Calculated properties

r2SCAN predicts that ScNb₂C₃ (No. 62) has a mean atomic volume of 11.5 Å3/atom.
r2SCAN predicts that RaTcH₉ (No. 194) has a Bader partial charge averaged over Ra sites of 1.62 e, a Bader partial charge averaged over Tc sites of 1.03 e and a Bader partial charge averaged over H sites of -0.29 e.
r2SCAN gives Sc₃IrIn₃Sn₂ (No. 189) a DOS(EF) of 0.31 per eV per atom.
r2SCAN gives La₂MnPt₆B (No. 166) a N(EF) with SOC of 0.36 per eV per atom and a cohesive energy with SOC of 5.69 eV/atom.
r²SCAN+U predicts that V(PO₄)Cl (No. 15) has an energy above the convex hull of 33 meV atom⁻¹ and a ρ of 3.13 g cm⁻³.
r2SCAN predicts that SrRhH5 (Pbcm) has a Bader partial charge averaged over Sr sites of 1.57 e, a Bader partial charge averaged over Rh sites of 0.19 e and a Bader partial charge averaged over H sites of -0.35 e.
HSE06 gives lammerite-beta (Cu3(AsO4)2) (P21/c) a calculated minimum direct band gap of 3.60 eV.
r2SCAN predicts that Ba₃Sc₂Ge₄O₁₄ (No. 5) has an average QTAIM atomic volume of Ba of 24.3 Å3, an average QTAIM atomic volume of Sc of 8.6 Å3, an average QTAIM atomic volume of Ge of 8.0 Å3 and an average QTAIM atomic volume of O of 15.7 Å3.
r²SCAN+rVV10 gives NiMn₂Te₂ (No. 72) a shortest Ni–Te bond length of 2.60 angstrom and a shortest Ni–Mn bond length of 2.67 angstrom.
r2SCAN gives PdAu₂O₄ (No. 130) an unscreened Drude plasma energy of 1.62 eV, a minimum unscreened ħω_p over polarizations of 1.12 eV, a solar absorptance of an opaque sample of 64 %, a visible light transmittance of a 10 nm film of 47 %, a spectral width of the hyperbolic regime of 0.00 eV and an average interband contribution to Im(ε) in the 800–2500 nm range of 7.8.
r2SCAN predicts that KIrPtGe₂ (No. 119) has an average interband contribution to Im(ε) in the 800–2500 nm range of 8.4.
r2SCAN predicts that NaPbCuS2 (P2/c) has an enthalpy of formation of -0.69 eV/atom.
r2SCAN predicts that Sc₅Zr₄ (No. 139) has a Vzz(Zr) of 1.04 ×10²¹ V/m², an EFG asymmetry (Zr) of 0.45, a modulus of the zirconium nuclear quadrupole coupling e²Qq/h of 4.42 MHz and a frequency of the uppermost Zr NQR line of 1.28 MHz.
r2SCAN predicts that BaSrCe₂O₆ (No. 11) has a modulus of the strontium nuclear quadrupole coupling e²Qq/h of 50.3 MHz and a frequency of the uppermost Sr NQR line of 8.38 MHz.
r2SCAN gives CoRuP₄ (No. 10) a real part of the dielectric function at 633 nm of 19 and an ε2 at 633 nm of 9.7.
r2SCAN predicts that Rh₄Cu₂B₃ (No. 38) has a CIELAB lightness L* of 77, a CIELAB a* (+ red, − green) of 1, a CIELAB b* of 4 and a C* (CIELAB color) of 4.
r²SCAN+U gives FeAlTeO₆ (No. 163) a mean atomic volume of 10.2 Å3/atom.
r²SCAN+rVV10 gives C₉H₁₆B₉CoP₂ (No. 2) an elastic shear modulus of 6.0 GPa, an E of 15.3 GPa, a Poisson ratio of 0.27, a ρ of 1.59 g cm⁻³, a bulk modulus (K) of 11.0 GPa and a universal anisotropy factor AU of 0.72.
r2SCAN predicts that YZrRu2 (P4/mmm) has a maximum ρλ over the transport axes of 13.2 ×10⁻¹⁶ Ω m².
r²SCAN+rVV10 predicts that CuPdCl₆ (No. 12) has a mh* along [101] of 0.74 m0 and a mh* along [101̄] of 2.4 m0.
r2SCAN gives Ti₂Pt₉Zn (No. 123) a shortest Ti–Pt bond length of 2.69 angstrom, a first-neighbor distance r(Pt–Pt) of 2.75 angstrom and a shortest Pt–Zn bond length of 2.77 angstrom.
HSE06 gives RbAcSeS (No. 160) a calculated electronic band gap of 3.61 eV.
r²SCAN+rVV10 gives C₁₂H₁₁BrO₂ (No. 4) an average QTAIM atomic volume of C of 9.8 Å3, an average QTAIM atomic volume of H of 6.3 Å3, an average QTAIM atomic volume of O of 16.9 Å3 and an average QTAIM atomic volume of Br of 35.2 Å3.
r²SCAN+rVV10 predicts that Cs4Pm3YS8 (R-3m) has an in-plane (ab) hole effective mass of 0.72 m0 and a c-axis hole effective mass of 4.1 m0.